Computed values

Within transition-state theory on r2SCAN+rVV10 with PBEsol's prefactor, an isolated Cu adatom at an Ti-alloyed B-type step edge on Cu(111) (Ti in alternate edge sites) (remark: this method missed its lab check on barriers; the slab's magnetism may be an artefact; the added element's arrangement is assumed) is found to have a Γ_edge per path for hops along the step foot at 25 °C of 1.9 s⁻¹, a Γ_edge per path for hops along the step foot at 100 °C of 530 s⁻¹, a Γ_edge per path for hops along the step foot at 250 °C of 320000 s⁻¹ and a Γ_edge per path for hops along the step foot at 400 °C of 1.1e+07 s⁻¹.